First-principles data

RPBE//rev-vdW-DF2 gives the reaction Mo(PF3)2* → Mo(PF3)* + PF3* on Mo(110) (remark: only an estimate, as no saddle converged) an activation barrier from the adsorbed reactant of 0.42 eV.

r2SCAN+rVV10//rev-vdW-DF2 predicts that the surface reaction N2H4(ads) → 2 NH2(ads) on Ru(0001) with 1.3 preadsorbed Cp ligands per nm² (1.59 nm² cell) (remark: the same calculation in rev-vdW-DF2 missed its lab check on clean surfaces' barriers) has an activation barrier from the adsorbed reactant of 0.35 eV and a reverse activation barrier from the separately adsorbed products of 2.36 eV.